We ran GW (G0W0@HSE06) on CuPt-ordered InGaAs<sub>2</sub> (R3m, rhombohedral) and found that its calculated lowest direct bandgap is 0.70 eV, its quasiparticle weight at the valence band maximum is 0.76, its Z(CBM) is 0.78, its calculated band gap including spin-orbit coupling is 0.60 eV and its calculated spin-orbit-corrected direct band-gap energy is 0.60 eV. Experiment gives Ga0.5In0.5As (alloy, F-43m) a band gap of 0.72 eV (polycrystal, 300 K, direct, n = 5e16 to 2.5e18 cm-3, photoconductivity). We ran r2SCAN on Sc<sub>6</sub>RuGa<sub>5</sub> (Cmmm, orthorhombic) and found that its 3d-projected local density of states at the Fermi level per eV per scandium atom is 0.48, its 4d-projected local density of states at the Fermi level per eV per ruthenium atom is 0.31, its 4s-projected local density of states at the Fermi level per eV per gallium atom is 0.022 and its 4p-projected local density of states at the Fermi level per eV per gallium atom is 0.13. We ran r2SCAN on HfFe<sub>3</sub>B<sub>2</sub> (P6/mmm, hexagonal) and found that its net magnetization is 0.79 T and its spin polarization at the Fermi level is -50 %. When Sc4RhGa2Al (R-3m) is calculated with r2SCAN, the formation energy from the elements is -0.68 eV atom⁻¹. When Y<sub>6</sub>BiP<sub>2</sub>S<sub>3</sub> (C2/m, monoclinic) is calculated with r2SCAN, the unscreened free-carrier plasma energy ħω_p is 3.59 eV, the minimum unscreened plasma energy over polarizations is 2.73 eV, the lowest plasmon energy is 16.79 eV, the fraction of incident sunlight absorbed by an opaque specimen is 56 %, the luminous transmittance T<sub>lum</sub> for a 10 nm thin film is 63 % and the bandwidth of hyperbolic dispersion is 0.00 eV. When SrCaTi<sub>2</sub>Ge<sub>2</sub>O<sub>10</sub> (P2<sub>1</sub>, monoclinic) is calculated with r2SCAN, the C46 is 30.1 GPa. When Pd<sub>3</sub>Au<sub>2</sub>Sn (Cmmm, orthorhombic) is calculated with r2SCAN, the bare plasma frequency ω<sub>pl</sub> is 5.25 eV, the Fermi velocity v<sub>F</sub> (rms) is 7.54 ×10⁵ m/s, the electrical resistivity times electron MFP is 14.2 ×10⁻¹⁶ Ω m², the smallest principal plasma frequency is 4.69 eV, the maximum plasma frequency is 5.90 eV and the electrical resistivity times electron mean free path (ρ·λ) for transport along the best axis is 11.1 ×10⁻¹⁶ Ω m². We ran r2SCAN on CaReO<sub>4</sub>Cl (C2/m, monoclinic) and found that its occupation n_5d per Re atom is 3.8, its Re 5d-band center vs. VBM (occupied states) is -5.35 eV, its occupation n_2p per O atom is 4.8, its O 2p-band center vs. VBM (occupied states) is -3.20 eV, its occupation n_3p per Cl atom is 5.8 and its Cl 3p-band center vs. VBM (occupied states) is -0.53 eV. We ran r2SCAN on ThHfN<sub>2</sub>Se (P2<sub>1</sub>/m, monoclinic) and found that its r²SCAN bandgap excluding SOC is 2.54 eV. When W<sub>12</sub>SiB<sub>6</sub> (Im-3, cubic) is calculated with r2SCAN, the density of states at the Fermi energy is 0.46 per eV per atom. When Y6RhIn2 (P-62m) is calculated with r2SCAN, the first-neighbor distance r(Y–Rh) is 2.84 Å and the first-neighbor distance r(Y–In) is 3.28 Å. We ran r2SCAN on HfAgZn<sub>11</sub> (C2/m, monoclinic) and found that its occupation n_5d per Hf atom is 3.9, its DOS-weighted average of E − E<sub>F</sub> over occupied Hf 5d states is -1.99 eV, its occupation n_4d per Ag atom is 9.8, its DOS-weighted average of E − E<sub>F</sub> over occupied Ag 4d states is -5.93 eV, its occupation n_3d per Zn atom is 10 and its DOS-weighted average of E − E<sub>F</sub> over occupied Zn 3d states is -7.87 eV. When Ta<sub>2</sub>NiP (P2<sub>1</sub>/m, monoclinic) is calculated with r2SCAN, the absorption cross section per unit volume of a small sphere in water from 400 to 700 nm is 12 μm²/μm³ and the absorption cross section per unit volume of a small sphere in water from 700 to 1350 nm is 4.3 μm²/μm³. We ran r2SCAN on Ba<sub>4</sub>Ru<sub>3</sub>NbO<sub>12</sub> (R-3m, rhombohedral) and found that its occupation n_2p per O atom is 5.0 and its DOS-weighted average of E − E<sub>F</sub> over occupied O 2p states is -4.26 eV. We ran r2SCAN+U on Y2CoPtO6 (P21/c) and found that its Curie temperature is 9.7 K, its magnetic transition temperature from mean-field theory (MFT) is 12 K, its paramagnetic Curie–Weiss temperature is 12 K, its spin-wave bandwidth is 3.5 meV, its spin-wave exchange stiffness D is 11 meV Å² and its exchange stiffness coefficient is 0.12 pJ/m. When Y5AlSi5 (Cmcm) is calculated with r2SCAN, the average Bader volume per Y atom is 16.6 Å³, the average Bader volume per Al atom is 16.7 Å³ and the average Bader volume per Si atom is 26.6 Å³. When GeV<sub>3</sub>O<sub>9</sub> (Cc, monoclinic) is calculated with r2SCAN+U, the net magnetization is 0.062 T. We ran r2SCAN on ScHf2Ni9 (P4/mmm) and found that its density of states at the Fermi energy is 0.38 per eV per atom. When Pd<sub>13</sub>As<sub>2</sub> (P-1, triclinic) is calculated with r2SCAN, the 4d-projected local density of states at the Fermi level per eV per palladium atom is 0.54, the 4s-projected local density of states at the Fermi level per eV per arsenic atom is 0.11 and the 4p-projected local density of states at the Fermi level per eV per arsenic atom is 0.34. We ran r2SCAN+rVV10 shifted to the HSE06 gap on TlTaS<sub>4</sub> (C2/c, monoclinic) and found that its long-wavelength refractive index is 2.85, its ion-clamped dielectric constant is 8.11, its refractive index at 589 nm is 3.32, its birefringence Δn at long wavelengths is 0.387, its refractive-index anisotropy at 589 nm is 1.165 and its direct absorption edge (α = 1 μm⁻¹) is 1.67 eV. When BaCrRuP<sub>2</sub> (I-4m2, tetragonal) is calculated with r2SCAN, the size of the Cr NMR quadrupolar coupling C<sub>Q</sub> is 13.0 MHz, the maximum chromium nuclear quadrupole resonance (NQR) frequency is 6.49 MHz, the principal component of the electric field gradient at the ruthenium site is 3.27 ×10²¹ V/m², the ruthenium electric field gradient (EFG) asymmetry parameter is 0.00, the size of the Ru NMR quadrupolar coupling C<sub>Q</sub> is 36.3 MHz and the maximum ruthenium nuclear quadrupole resonance (NQR) frequency is 10.9 MHz. We ran r2SCAN+rVV10 shifted to the HSE06 gap on C<sub>24</sub>H<sub>24</sub>CuN<sub>6</sub>O<sub>14</sub>S<sub>2</sub> (P-1, triclinic) and found that its n (λ = 589 nm, E at 31° to a) is 1.66, its n(589 nm) at 35° from c is 1.78 and its n(589 nm) at 29° from the b axis is 1.89. We ran r2SCAN on MgNbVO6 (P42nm) and found that its occupation n_4d per Nb atom is 2.5, its Nb 4d-band center vs. VBM (occupied states) is -4.20 eV, its occupation n_3d per V atom is 2.8, its V 3d-band center vs. VBM (occupied states) is -4.18 eV, its occupation n_2p per O atom is 4.9 and its O 2p-band center vs. VBM (occupied states) is -2.86 eV. When Sr<sub>2</sub>ZnBi<sub>5</sub> (I4mm, tetragonal) is calculated with r2SCAN+rVV10, the density of states at the Fermi energy is 0.52 per eV per atom.